Ir_1 on Cu(100) | transition-state theory on PBEsol with r²SCAN+rVV10's prefactor (remark: the same calculation in r2SCAN+rVV10 missed its lab check on barriers) | site-to-site jump frequency per path along the easiest direction at 25 °C: 1.9e-08 s⁻¹ | site-to-site jump frequency per path along the easiest direction at 100 °C: 0.00022 s⁻¹ | site-to-site jump frequency per path along the easiest direction at 250 °C: 9.4 s⁻¹ | site-to-site jump frequency per path along the easiest direction at 400 °C: 3500 s⁻¹